First-principles data

According to WC, NiAs-type MgSe (P63/mmc) has a volume of 20 Å3/atom.